Simulation summary

compound; space group; system; theory; remark; result
CH3C adsorbed on Mo(110); -; 1.12 nm² cell; rev-vdW-DF2; a forced packing, past saturation; "surface work function at 11.6 adsorbates/nm² 3.57 eV; Δq_Bader per adsorbate (mean, negative for electron gain) at 11.6 nm⁻² -0.79 e"
ScAl3; Pm-3m; self-supporting film (orientation (111), thickness 4.01 nm), 17 atomic layers; RPBE on rescaled r2SCAN geometries; this method missed its lab check on elements' work functions; Φ 4.19 eV
Al2Cu; I4/mcm; self-supporting film (orientation (110), thickness 3.96 nm), 37 atomic layers, both faces Al-terminated and cut 1.35 Å above the next Al layer; PBEsol on rescaled r2SCAN geometries; this method missed its lab check on elements' work functions; Φ 4.45 eV
(10-11)-oriented, nitrogen-terminated epsilon-phase TaN with an atomic oxygen overlayer; -; 1.12 nm² cell; rev-vdW-DF2; "the surface itself rearranges; lies above a mixture of thinner and denser layers in rev-vdW-DF2; may be far too high, as forms that rebuild the surface were set aside"; "surface work function at 13.4 adsorbates/nm² 6.16 eV; Δq_Bader per adsorbate (mean, negative for electron gain) at 13.4 nm⁻² -1.06 e"
one Au atom on suspended graphene with a tetravacancy of one C and its three nearest neighbours, mono-H-terminated at all 6 rim atoms; -; where it lands, in a periodic sheet of 74 atoms; r2SCAN+rVV10; -; work function on the adatom side of the sheet 4.34 eV
an adlayer of atomic Ti on Si/Ti-terminated C54-TiSi2(131) (axes a < b < c); -; 1.11 nm² cell; rev-vdW-DF2; "lies above a mixture of thinner and denser layers in rev-vdW-DF2; the program warned about an electronic state"; "surface work function at 10.9 adsorbates/nm² 3.87 eV; Δq_Bader per adsorbate (mean, negative for electron gain) at 10.9 nm⁻² 0.38 e; surface work function at 12.7 adsorbates/nm² 4.00 eV; Δq_Bader per adsorbate (mean, negative for electron gain) at 12.7 nm⁻² 0.36 e"
CHC overlayer on NiSi(010) (mixed Ni/Si termination, b < a < c); -; 1.16 nm² cell; rev-vdW-DF2; the surface itself rearranges; "surface work function at 1.7 adsorbates/nm² 4.60 eV; Δq_Bader per adsorbate (mean, negative for electron gain) at 1.7 nm⁻² -1.90 e; surface work function at 3.5 adsorbates/nm² 4.23 eV; Δq_Bader per adsorbate (mean, negative for electron gain) at 3.5 nm⁻² -1.90 e; surface work function at 4.3 adsorbates/nm² 4.19 eV; Δq_Bader per adsorbate (mean, negative for electron gain) at 4.3 nm⁻² -1.97 e"
Me-amd/Ru(10-11) adlayer system; -; 1.59 nm² cell, Me-amd: N,N'-dimethylacetamidinate; rev-vdW-DF2; -; "surface work function at 2.5 adsorbates/nm² 3.08 eV; Δq_Bader per adsorbate (mean, negative for electron gain) at 2.5 nm⁻² -0.72 e; surface work function at 3.2 adsorbates/nm² 2.70 eV; Δq_Bader per adsorbate (mean, negative for electron gain) at 3.2 nm⁻² -0.51 e; surface work function at 3.8 adsorbates/nm² 2.26 eV; Δq_Bader per adsorbate (mean, negative for electron gain) at 3.8 nm⁻² -0.52 e"
CoSi; P213; unsupported Ø 1.21 nm nanowire with [100] axial orientation, made, 48 atoms per repeat, as Co24Si24; RPBE on rescaled r2SCAN geometries; this method missed its lab check on elements' work functions; Φ 4.53 eV
TiSi; Pnma; free-standing 0.56 nm diameter [010] nanowire, 6 atoms per repeat, as Ti3Si3; RPBE on rescaled r2SCAN geometries; this method missed its lab check on elements' work functions; Φ 3.83 eV
initially bare CoSi2(111), ending in a Si-Co-Si trilayer, after adsorbing 16.4 H per nm²; -; 1.10 nm² cell; r2SCAN+rVV10; -; "WF 4.65 eV; work-function difference, modified minus unmodified surface -0.68 eV"
WSi2; I4/mmm; unsupported Ø 0.58 nm nanowire with [110] axial orientation, made, 9 atoms per repeat, as W3Si6; RPBE on rescaled r2SCAN geometries; "this method missed its lab check on elements' work functions; partly reconstructed from the ideal cut"; Φ 4.62 eV
NiSi2; Fm-3m; self-supporting film (orientation (111), thickness 1.24 nm), 12 atomic layers, both faces Si-terminated and cut 0.78 Å above the next Ni layer, with 8 F atoms/nm² adsorbed in an ordered layer on the top face; RPBE on rescaled r2SCAN geometries; this method missed its lab check on elements' work functions; average work function of the top and bottom surfaces 5.42 eV
AlCl adsorbed on Ir(111); -; 1.03 nm² cell; rev-vdW-DF2; at best metastable in rev-vdW-DF2; "surface work function at 12.6 adsorbates/nm² 4.79 eV; Δq_Bader per adsorbate (mean, negative for electron gain) at 12.6 nm⁻² 1.27 e"
one Ni atom on free-standing pristine graphene; -; where it lands, in a periodic sheet of 72 atoms; r2SCAN+rVV10; -; work function on the adatom side of the sheet 3.87 eV
one Li atom adsorbed on 6% biaxially tensile-strained free-standing pristine graphene; -; where it lands, in a periodic sheet of 72 atoms; r2SCAN+rVV10; -; work function on the adatom side of the sheet 3.57 eV
N(CH3)2 on Ti5Si3(0001) with mixed Si/Ti termination; -; 1.44 nm² cell; rev-vdW-DF2; a forced packing, past saturation; "surface work function at 6.3 adsorbates/nm² 3.48 eV; Δq_Bader per adsorbate (mean, negative for electron gain) at 6.3 nm⁻² -0.52 e"
layer of Rh adatoms on the (110) surface of RhAl with mixed Al-Rh termination; -; 1.01 nm² cell; rev-vdW-DF2; -; "surface work function at 1.0 adsorbates/nm² 4.81 eV; Δq_Bader per adsorbate (mean, negative for electron gain) at 1.0 nm⁻² -1.00 e; surface work function at 15.8 adsorbates/nm² 5.35 eV; Δq_Bader per adsorbate (mean, negative for electron gain) at 15.8 nm⁻² -0.37 e"
adsorbed layer of oxygen atoms on the Si termination of HfSi(210) (lattice constants a > c > b); -; 1.07 nm² cell; rev-vdW-DF2; -; "surface work function at 13.1 adsorbates/nm² 5.75 eV; Δq_Bader per adsorbate (mean, negative for electron gain) at 13.1 nm⁻² -1.43 e; surface work function at 15.0 adsorbates/nm² 5.82 eV; Δq_Bader per adsorbate (mean, negative for electron gain) at 15.0 nm⁻² -1.44 e"
H adlayer on the Si-terminated t-MoSi2(112) surface; -; 1.24 nm² cell; rev-vdW-DF2; -; "surface work function at 7.3 adsorbates/nm² 4.85 eV; Δq_Bader per adsorbate (mean, negative for electron gain) at 7.3 nm⁻² -0.53 e; surface work function at 9.7 adsorbates/nm² 4.74 eV; Δq_Bader per adsorbate (mean, negative for electron gain) at 9.7 nm⁻² -0.48 e; surface work function at 12.1 adsorbates/nm² 4.63 eV; Δq_Bader per adsorbate (mean, negative for electron gain) at 12.1 nm⁻² -0.50 e"
one Nb atom on free-standing pristine graphene; -; where it lands, in a periodic sheet of 72 atoms; r2SCAN+rVV10; -; work function on the adatom side of the sheet 3.71 eV
pseudomorphic Ru on clean Ti-terminated TiN(111); -; 1 monolayer; r2SCAN+rVV10; the slab's magnetism may be an artefact; "electron work function 4.31 eV; nearest-neighbour distance between first-layer atoms and substrate Ti atoms 2.49 Å; Bader charge per atom in the first layer -0.76 e; abs(m_s) per atom in the topmost layer, Hirshfeld partitioning 0.00 μB; top-layer ε_d relative to E_F -0.96 eV"
SiH3 adsorbed on Co(0001); -; 0.85 nm² cell; rev-vdW-DF2; -; "surface work function at 1.2 adsorbates/nm² 4.87 eV; Δq_Bader per adsorbate (mean, negative for electron gain) at 1.2 nm⁻² 0.06 e; surface work function at 2.4 adsorbates/nm² 4.65 eV; Δq_Bader per adsorbate (mean, negative for electron gain) at 2.4 nm⁻² 0.01 e"
CoAl; Pm-3m; free-standing 0.46 nm diameter [110] nanowire, 6 atoms per repeat, as Al3Co3; RPBE on rescaled PBEsol geometries; "this method missed its lab check on elements' work functions; partly reconstructed from the ideal cut"; Φ 4.01 eV